A Bi_{V} center (site 3 of 3) in V₃Ba₂O₉ (P2₁) (1 out of 6) was studied in r2SCAN meta-GGA, where its total magnetization of the cell equals 0.000 μ_B.

The (100) surface of SrScPd2Al (I-4m2) (8.5 Å film) was studied in HSE06 hybrid DFT, where its E_vac − EF equals 3.30 eV.

Mn3Co2Pt3Ni4 (P4mm) was studied in DFT (PBEsol), where its elastic constant C13 equals 160.9 GPa, its elastic constant C33 equals 252.3 GPa, its elastic constant C44 equals 147.2 GPa, its maximum spin magnetic moment on a single atom equals 3.244 μ_B and its isotropic Poisson ratio (VRH) equals 0.278.

PtCaSiGe₂(100) surface (I4mm) (film 17.4 angstroms in thickness) was studied in DFT-LDA, where its E_vac − EF equals 4.14 eV.

PdRhFe(110) surface (P4/nmm) (film 3.8 angstroms in thickness) was studied in HSE12 (remark: doubtful), where its net spin moment equals 1.71 μB/atom.

A V_{Cu}⁰ center in Al₄CuNi₂Co (P4mm) (32-atom supercell) was studied in PBEsol+DMFT, where its maximum PM-phase persistent d-shell moment equals 0.299 μ_B and its max. instantaneous d moment equals 1.337 μ_B.

Within TM, a neutral Au vacancy (site 1 of 2) in Ca8PdAu5 (I-4) (28-atom cell, from the pure elements) (remark: doubtful: it includes the strain energy of another functional's geometry) is found to have an E_form of 1.28 eV.

Within HSE06 hybrid DFT, an I_{Se} center in SnCu₂MgSe₄ (P4̄2m) (I doping level: 12.5%) is found to have a density of electronic states g(E) within roughly 0.4 eV on either side of the Fermi level of 0.160 states/eV per atom.

Within M06-SX, ordered Mg₀.₄Hg₀.₆S₀.₂Se₀.₈ (Cm) is found to have an absorption edge at α = 10 μm⁻¹ of 2.344 eV, an optical reflectivity at a wavelength of 589 nm of 22.73 %, a refractive index at 589 nm of 2.748, an imaginary part of the refractive index at 589 nm of 0.420, a refractive index at 193 nm of 2.484 and an imaginary part of the refractive index at 193 nm of 1.145.

ordered Cd₂Zr₀.₅Ti₀.₅O₄ (P222₁) was studied in DFT-LDA (remark: doubtful: it includes the strain energy of another functional's geometry), where its formation enthalpy equals -2.22 eV per atom.

A nanosheet of CaO₄Cl₂ (Ccce) (1-layer slab) was studied in rVV10, where its cleaving energy equals 0.36 J/m2.

Within PET-OMat-S (machine-learned potential), Y₄CS₃ (I4/mmm) is found to have an elastic constant C44 of 42.30 GPa, an isotropic Poisson ratio (VRH) of 0.237, a speed of sound (longitudinal, polycrystalline) of 6.039 km/s, a polycrystalline transverse sound velocity of 3.546 km/s and a Debye temperature ΘD from the average sound velocity of 429.8 K.

Within vdW-DF2, Sn₃Y₄La₂O₂(101) surface (I4/mmm) (film 4.6 angstroms in thickness) is found to have a density of electronic states g(E) within roughly 0.2 eV on either side of the Fermi level of 0.818 states/eV per atom.

Within r2SCAN meta-GGA, Fe₂Mg(101̄0) surface (P6₃/mmc) (film 4.1 angstroms in thickness) is found to have a density of electronic states g(E) within roughly 0.2 eV on either side of the Fermi level of 0.804 states/eV per atom, a spin polarization near EF of -63.48 % and a maximum spin magnetic moment on a single atom of 3.014 μ_B.

Measurements on undoped YVO4 (I41/amd) find a band gap of 3.8 eV. Within HSE06 hybrid DFT, Ir substituting for V in YVO4 (I41/amd) (1 in 6) is found to have a theoretical largest energy gap near the Fermi level of 2.127 eV and a theoretical electronic gap between occupied and empty levels of 2.127 eV.

The (101) surface of Nb4Mo (I4/m) (8.8 Å film) was studied in HSE06 hybrid DFT (remark: doubtful: it includes the strain energy of another functional's geometry), where its specific surface energy equals 2.81 J/m2.

Within HSEsol, CdZnSi2As4 (I-4) is found to have an atomic volume of 22.2 Å3/atom.

Co₂La₂B₃C (P1) was studied in r2SCAN meta-GGA (remark: doubtful: the average over energy may be far from the value at the Fermi level itself, and can even change the other way), where its density of electronic states g(E) within roughly 0.4 eV on either side of the Fermi level equals 0.521 states/eV per atom.

Within SOGGA11, a Ta_{Hf} center in SnInHf₄ (P4/mcc) (1 out of 16) (remark: doubtful: it includes the strain energy of another functional's geometry) is found to have a substitution energy of 0.67 eV.

Within r2SCAN meta-GGA, a V_{K}⁰ center in KAt (Fm3̄m) (32-atom supercell) is found to have a mean outward NN displacement Δr around the defect of 0.050 angstrom and a maximum atomic displacement in the host lattice of 0.050 angstrom.

The (100) surface of ScCoFeGe2 (I-4m2) (7.7 Å film) was studied in HISS (remark: doubtful: it includes the strain energy of another functional's geometry), where its specific surface energy equals 0.18 J/m2.

Within rVV10, a nanosheet of SnZrS₂Se₂ (C2/m) (2-layer slab) (remark: doubtful: the cells may differ in a second way, such as a distortion that only some of them made, so their differences needn't come from the stated change) is found to have an E_vac − E_CBM of 6.15 eV.

AlGa₂N₂As (P3m1) was studied in HISS, where its density of electronic states g(E) within roughly 0.4 eV on either side of the Fermi level equals 0.051 states/eV per atom.

Within DFT (PBEsol), Be₂₅As₂Te₂₇ (R3m) (distant dopant pair) is found to have a theoretical largest energy gap near the Fermi level of 0.760 eV and a theoretical electronic gap between occupied and empty levels of 0.000 eV.